{"compound": "zinc-blende BP", "space_group": "F-43m", "system": "C on P's site, charge -1", "method": "HSE06", "remark": "from a small supercell, whose images affect the defect strongly", "distance between C and its 4 nearest B neighbours [Å]": 1.71, "C–B bond-stretching stiffness for each of the 4 B atoms closest to C [eV/Å²]": 6.4}